Simulation summary

CsCaBr3 (#194), (10-10) facet, film thickness 13.4 Å / MACE-MPA-0 (machine-learned potential) / E_surf 0.08 J/m2
chalcopyrite CuAlS2, (110) facet, film thickness 5.7 Å / MACE-MPA-0 (machine-learned potential) / E_surf 0.47 J/m2
AgCu2 (#164), (10-10) facet, film thickness 11.7 Å / DFT-PBEsol / E_surf 1.28 J/m2
NaCl-type SnSe, (001) facet, film thickness 6.0 Å / DFT-PBEsol (remark: doubtful: it includes the strain energy of another functional's geometry) / E_surf 0.18 J/m2
W2Re (#69), (001) facet, film thickness 6.6 Å / SevenNet-l3i5 (machine-learned potential) / E_surf 3.20 J/m2
TiMo (Cmmm), (100) surface, 11.1 Å film / PBE+D2 (remark: doubtful: it includes the strain energy of another functional's geometry) / E_surf 2.99 J/m2
PtCuAl4 (#97), (100) facet, film thickness 6.1 Å / PET-MAD-S 1.6 (machine-learned potential) / E_surf 1.55 J/m2
TiSe (#194), (10-10) facet, film thickness 11.6 Å / rev-vdW-DF2 (remark: doubtful: it includes the strain energy of another functional's geometry) / E_surf 1.13 J/m2
W2Mo (#69), (001) facet, film thickness 20.2 Å / MACE-MPA-0 (machine-learned potential) / E_surf 3.18 J/m2
CoWP (#62), (001) facet, film thickness 10.0 Å / DFT-PBEsol / E_surf 2.80 J/m2
Ga2AuBi3 (P6/mmm), (11-20) surface, 5.4 Å film / PET-OMat-S (machine-learned potential) / E_surf 0.19 J/m2
PbCdSSe (#160), (11-20) facet, film thickness 8.2 Å / DFT-PBEsol / E_surf 0.39 J/m2
zinc-blende BP (#216), (110) facet, film thickness 11.3 Å / DFT-PBE / E_surf 1.96 J/m2
CoAl (R-3m), (10-10) surface, 6.2 Å film / rev-vdW-DF2 (remark: doubtful: it includes the strain energy of another functional's geometry) / E_surf 1.71 J/m2
zinc-blende InSb, (110) facet, film thickness 6.8 Å / RPBE (remark: doubtful: it includes the strain energy of another functional's geometry) / E_surf 0.30 J/m2
AlB3N2P2 (#8), (010) facet, film thickness 7.6 Å / rSCAN (remark: doubtful: it includes the strain energy of another functional's geometry) / E_surf 0.63 J/m2
CsCl-type CsI, (110) facet, film thickness 16.5 Å / DFT-PBEsol (remark: doubtful: it includes the strain energy of another functional's geometry) / E_surf 0.13 J/m2
ordered Ga0.5Al1.5O3 (#148), (11-20) facet, film thickness 9.8 Å / DFT (LDA) (remark: doubtful: it includes the strain energy of another functional's geometry) / E_surf 1.89 J/m2
LaTaO4 (P2/c), (010) surface, 11.3 Å film / MACE-MPA-0 (machine-learned potential) / E_surf 0.58 J/m2
ordered CdS0.5Se0.5 (#156), (11-20) facet, film thickness 4.3 Å / revPBE+D3(BJ) (remark: doubtful: it includes the strain energy of another functional's geometry) / E_surf 0.47 J/m2
Mg3Sn (#194), (0001) facet, film thickness 7.7 Å / DFT (r2SCAN) / E_surf 0.53 J/m2
GaAlNAs (#160), (11-20) facet, film thickness 7.1 Å / DFT (LDA) (remark: doubtful: it includes the strain energy of another functional's geometry) / E_surf 0.44 J/m2
Fe2CoNi (#123), (110) facet, film thickness 8.1 Å / WC (remark: doubtful: it includes the strain energy of another functional's geometry) / E_surf 2.43 J/m2
Pt2GeSi (Pmc21), (010) surface, 12.0 Å film / DFT-PBEsol / E_surf 1.95 J/m2